Simulation summary

## 4H-SiC [P6<sub>3</sub>mc], interstitial Ta atom (Ta<sub>i</sub>), 4H polytype, charge 0, spin 1/2, about C3v symmetry, nucleus: Si with 4 C at 1.86 to 1.88 Å, 4.98 Å from the atom with the most spin, mean of 3 alike
DD-PBE0 on HSE06 geometries results
remark: the isotropic part lacks core polarization
isotropic ²⁹Si hyperfine parameter A<sub>iso</sub>: -10.2 MHz
anisotropic part b of the silicon-29 hyperfine interaction (where A∥ = a + 2b): -0.45 MHz

## quartz (SiO<sub>2</sub>) [P3<sub>2</sub>21], C–N complex (C<sub>Si</sub>–N<sub>O</sub>), charge 0, spin 1/2, about C1 symmetry, nucleus: Si with 3 O at 1.61 to 1.62 Å and 1 N at 1.74 Å, 1.74 Å from the atom with the most spin
DD-PBE0 on HSE06 geometries results
remark: the isotropic part lacks core polarization
isotropic ²⁹Si hyperfine parameter A<sub>iso</sub>: 44.5 MHz
anisotropic part b of the silicon-29 hyperfine interaction (where A∥ = a + 2b): -1.07 MHz

## Si, vacancy–O complex (v<sub>Si</sub>–O<sub>i</sub>), charge +1, spin 1/2, about C2v symmetry, nucleus: Si with 4 Si at 2.35 to 2.38 Å, 3.63 Å from the atom with the most spin, mean of 2 alike
DD-PBE0 on HSE06 geometries results
remark: the isotropic part lacks core polarization
isotropic ²⁹Si hyperfine parameter A<sub>iso</sub>: -17.1 MHz
anisotropic part b of the silicon-29 hyperfine interaction (where A∥ = a + 2b): -2.02 MHz

## β-Si<sub>3</sub>N<sub>4</sub>, B–O complex (B<sub>Si</sub>–O<sub>N</sub>), charge -1, spin 1/2, on the N site with 3 Si at a mean 1.74 Å, about C1 symmetry, nucleus: Si with 4 N at 1.71 to 1.74 Å, 4.56 Å from the atom with the most spin
r2SCAN on HSE06 geometries results
remark: this charge is never the stable one; the isotropic part lacks core polarization
isotropic ²⁹Si hyperfine parameter A<sub>iso</sub>: -47.1 MHz
anisotropic part b of the silicon-29 hyperfine interaction (where A∥ = a + 2b): -2.37 MHz

## Si2N2O [Cmc21], N on O's site next to a vacancy of O, charge 0, spin 1/2, about Cs symmetry, nucleus: Si with 1 O at 1.63 Å and 3 N at 1.72 Å, 4.16 Å from the atom with the most spin, mean of 2 alike
DD-PBE0 on HSE06 geometries results
remark: the isotropic part lacks core polarization
isotropic ²⁹Si hyperfine parameter A<sub>iso</sub>: -6.04 MHz
anisotropic part b of the silicon-29 hyperfine interaction (where A∥ = a + 2b): -0.79 MHz

## zinc-blende Si<sub>0.5</sub>Ge<sub>0.5</sub>, B–vacancy complex (B<sub>Ge</sub>–v<sub>Si</sub>), an ordered alloy, charge -1, spin 1, about C3v symmetry, nucleus: Si with 4 Ge at 2.40 to 2.41 Å, 6.17 Å from the atom with the most spin, mean of 3 alike
r2SCAN on HSE06 geometries results
remark: the ground state is unsure; the isotropic part lacks core polarization
isotropic ²⁹Si hyperfine parameter A<sub>iso</sub>: -5.60 MHz
anisotropic part b of the silicon-29 hyperfine interaction (where A∥ = a + 2b): -0.69 MHz

## monoclinic HfO<sub>2</sub>, Si–vacancy complex (Si<sub>Hf</sub>–v<sub>Hf</sub>), charge -3, spin 1/2, about C1 symmetry, nucleus: Si with 4 O at 1.58 to 1.72 Å and 1 Hf at 2.84 Å, part of the defect, 3.41 Å from the atom with the most spin
HSE06 hybrid DFT results
remark: the isotropic part lacks core polarization
isotropic ²⁹Si hyperfine parameter A<sub>iso</sub>: 0.38 MHz
anisotropic part b of the silicon-29 hyperfine interaction (where A∥ = a + 2b): -0.37 MHz